Computed values

Compound, Case, Functional, Remark, Substitution energy [eV]
alpha-GeTe, "In at the Ge position, -1.5% biaxial strain in the (0001) plane, 1/16 doping", DFT (LDA), doubtful: it includes the strain energy of another functional's geometry, -0.15